According to r2SCAN+U, 2H-YCuO$_{2}$ (P6$_{3}$/mmc, no. 194) has a magnetic moment per atom of 0.00 μ_B/atom.
According to r²SCAN, Sn$_{2}$OIF (P2$_{1}$/m, no. 11) has a magnetic moment per atom of 0.00 μ_B/atom.
According to r2SCAN+rVV10, LiAsSeS (Cc, no. 9) has a magnetic moment per atom of 0.00 μ_B/atom.
At the r²SCAN level, BiSn$_{4}$PTe$_{4}$ (R3m, no. 160) shows a magnetic moment per atom of 0.00 μ_B/atom.
At the r2SCAN+rVV10 level, KBa$_{2}$SnSbH$_{2}$(CN$_{2}$) (P3m1, no. 156) shows a magnetic moment per atom of 0.00 μ_B/atom.
At the r²SCAN level, NiGe (P4/nmm) shows a magnetic moment per atom of 0.00 μ_B/atom.
According to r²SCAN, NaMgScTeSe2 (R-3m) has a magnetic moment per atom of 0.00 μ_B/atom.
At the r²SCAN level, NiPtP$_{4}$ (P2$_{1}$/c, no. 14) shows a magnetic moment per atom of 0.00 μ_B/atom.
At the r²SCAN level, SnTa$_{2}$O$_{6}$ (C2/c, no. 15) shows a magnetic moment per atom of 0.00 μ_B/atom.
At the r²SCAN level, Nd$_{2}$BeO$_{4}$ (P2$_{1}$/c, no. 14) (remark: 4f moments left out) shows a magnetic moment per atom of 0.00 μ_B/atom.
According to r2SCAN+rVV10, Ba$_{4}$P$_{6}$N$_{12}$S (I$\bar{4}$3m, no. 217) has a magnetic moment per atom of 0.00 μ_B/atom.
According to r²SCAN, Sr4TiTa3O12 (Cmmm) has a magnetic moment per atom of 0.00 μ_B/atom.
According to r2SCAN+U, FePtO$_{2}$ (R$\bar{3}$m, no. 166) has a magnetic moment per atom of 0.00 μ_B/atom.
At the r2SCAN+U level, Ba$_{4}$SrFeOs$_{2}$O$_{12}$ (C2/m, no. 12) shows a magnetic moment per atom of 0.00 μ_B/atom.
According to r²SCAN, CuNi$_{2}$O$_{4}$ (Fd$\bar{3}$m, no. 227) has a magnetic moment per atom of 0.14 μ_B/atom.
According to r²SCAN, Y$_{2}$ScIrS$_{6}$ (P2$_{1}$/c, no. 14) has a magnetic moment per atom of 0.00 μ_B/atom.
At the r2SCAN+rVV10 level, SnF$_{3}$ (C2/c, no. 15) shows a magnetic moment per atom of 0.00 μ_B/atom.
At the rev-vdW-DF2 level, KWN2 (P4/nmm) shows a magnetic moment per atom of 0.00 μ_B/atom.
At the r²SCAN level, YMo2Al4B (I4/mmm) shows a magnetic moment per atom of 0.21 μ_B/atom.
According to r²SCAN, MgZr$_{4}$C$_{5}$ (I4/m, no. 87) (remark: the magnetic order is undecided) has a magnetic moment per atom of 0.04 μ_B/atom.
At the r²SCAN level, LiSi2C2 (R-3m) shows a magnetic moment per atom of 0.00 μ_B/atom.
According to r2SCAN+U, Tl$_{3}$Cu$_{2}$V$_{2}$O$_{8}$ (P$\bar{1}$, no. 2) has a magnetic moment per atom of 0.00 μ_B/atom.
At the r²SCAN level, half-Heusler LuNiBi shows a magnetic moment per atom of 0.00 μ_B/atom.
At the r2SCAN+U level, TaWO$_{4}$ (Cmmm, no. 65) shows a magnetic moment per atom of 0.00 μ_B/atom.
At the r²SCAN level, Ca$_{6}$SiBi$_{2}$ (P2$_{1}$/c, no. 14) shows a magnetic moment per atom of 0.00 μ_B/atom.
According to r²SCAN, CuGaAl4Se8 (P-42m) has a magnetic moment per atom of 0.00 μ_B/atom.
According to r²SCAN, TaMo$_{2}$Sn (P4$_{2}$/mmc, no. 131) has a magnetic moment per atom of 0.00 μ_B/atom.
At the r²SCAN level, Bi$_{2}$GaO$_{5}$ (C2/c, no. 15) shows a magnetic moment per atom of 0.00 μ_B/atom.
According to r2SCAN+rVV10, InV$_{3}$O$_{9}$ (C2/m, no. 12) has a magnetic moment per atom of 0.00 μ_B/atom.
According to r2SCAN+rVV10, Sc$_{13}$Os$_{3}$Te$_{8}$ (P$\bar{4}$n2, no. 118) has a magnetic moment per atom of 0.00 μ_B/atom.
At the r²SCAN level, ScVCoB$_{6}$ (P2/m, no. 10) shows a magnetic moment per atom of 0.00 μ_B/atom.
According to r2SCANh, TiTaO$_{3}$N (P2$_{1}$/c, no. 14) has a magnetic moment per atom of 0.00 μ_B/atom.